Simulation summary

rhombohedral Pb5S3Se2 (space group R-3m)
functional: PBEsol
remark: without LO-TO splitting
highest zone-center phonon frequency: 227 cm⁻¹

rhombohedral MgCdHg3S5 (space group R3m)
functional: HSE06
remark: without LO-TO splitting
highest zone-center phonon frequency: 362 cm⁻¹

tetragonal MnCoZn4 (space group P4/mmm)
functional: PBEsol
remark: without LO-TO splitting
highest zone-center phonon frequency: 262 cm⁻¹

monoclinic InGaAl2N4 (space group C2/m), pressurized to 4 GPa
functional: PBE0
remark: without LO-TO splitting
highest zone-center phonon frequency: 734 cm⁻¹

tetragonal V3Re (space group P4/mmm)
functional: PET-OMat-S (machine-learned potential)
remark: without LO-TO splitting
highest zone-center phonon frequency: 325 cm⁻¹

hexagonal Rh6ZnGaSn4 (space group P6/mmm), lattice fixed to that of Co6ZnGaSn4
functional: r2SCAN
remark: without LO-TO splitting
highest zone-center phonon frequency: 396 cm⁻¹

orthorhombic TaWMo2As4 (space group Amm2)
functional: PBEsol
remark: without LO-TO splitting
highest zone-center phonon frequency: 286 cm⁻¹

tetragonal AuCuHgSnS4 (space group I-4)
functional: r2SCAN
remark: without LO-TO splitting
highest zone-center phonon frequency: 326 cm⁻¹

rhombohedral Cs2RbMg3H9 (space group R-3m)
functional: r2SCAN
remark: without LO-TO splitting
highest zone-center phonon frequency: 1256 cm⁻¹

monoclinic Ti6Al3C2N (space group Cm), (010) in-plane biaxial strain of +2.4%
functional: PBEsol
remark: without LO-TO splitting
highest zone-center phonon frequency: 693 cm⁻¹

cubic CuPdP (space group F-43m)
functional: HSE06
remark: without LO-TO splitting
highest zone-center phonon frequency: 272 cm⁻¹

orthorhombic B3N2P (space group C222)
functional: PBEsol
remark: without LO-TO splitting
highest zone-center phonon frequency: 1092 cm⁻¹

rhombohedral Al5P2As2Bi (space group R3m), (0001) in-plane biaxial strain of -1.5%
functional: PET-OMAD-S (machine-learned potential)
remark: without LO-TO splitting
highest zone-center phonon frequency: 439 cm⁻¹

rhombohedral Zn6S3Se2Te (space group R3m)
functional: Stillinger-Weber (force field)
remark: without LO-TO splitting
highest zone-center phonon frequency: 448 cm⁻¹

rhombohedral GeSi8C (space group R3m), pressurized to 8 GPa
functional: r2SCAN
remark: without LO-TO splitting
highest zone-center phonon frequency: 770 cm⁻¹

V2CSn MAX phase
functional: SOGGA11
remark: without LO-TO splitting
highest zone-center phonon frequency: 633 cm⁻¹